First-principles data

compound	space group	method	density of states at the Fermi level with spin-orbit coupling [per eV per atom]
Pd5Au2Te	I4/mmm	r2SCAN	0.61